DFT results

1. AlF3, recoiling Al atom, α-AlF3 structure, bonded to 6 F, 176-atom cell at 0 K, kicked about 3° off [0001], 52° from pointing at a bonded neighbour, on a line that passes 1.4 Å from the F atom 1.1 Å ahead: r²SCAN molecular dynamics (remark: not checked against measurements; from the kinematics of one head-on collision with a free atom) E_min of Xe ions to transfer E_d (any surviving defect) 15.4 eV, threshold electron energy for any lasting knock-on damage 97.5 keV